(1As + 2P + 2H)/Si(001) in geometry 651009
functional: PBEsol
energy change from the start: 0.55 eV